Simulation summary

When a nanosheet of Al2SeS is calculated with LDA, the minimum optical phonon frequency ω_min at the Γ point (imaginary modes negative) is 72.28 cm⁻¹.
When a nanosheet of HfTaS2Te2 (biaxial in-plane strain ε = -0.5%) is calculated with PBEsol, the density of states within about 0.2 eV of the Fermi energy is 0.520 states/eV per atom, the E(ε) − E(0) is 0.628 meV per atom and the mean in-plane 2D stress (positive = tensile) is -0.375 N/m.
When orthorhombic selenium tetrachloride (P212121) is calculated with HSE06, the calculated energy gap is 3.22 eV.
We ran PET-OMat-S (machine-learned potential) on Al7Te10 (R32) (-1% biaxial strain in the (10-10) plane) and found that its E(ε) − E(0) is 0.877 meV per atom and its mean in-plane stress σ∥ (positive = tensile) is -0.408 GPa.